When the (010) surface plane of Ag2HgSnTe3S (space group Cm, no. 8) is calculated with DFT-r2SCAN (remark: on (010), next to Ag, Hg and Te), the E_ads(dissociated H2, adjacent fragments, r2SCAN) is 0.61 eV.
When the (24-1) surface plane of Er2CO (space group C2/c, no. 15) is calculated with DFT-r2SCAN (remark: on (24−1), next to C and Er), the E_ads(dissociated H2, adjacent fragments, r2SCAN) is -0.80 eV.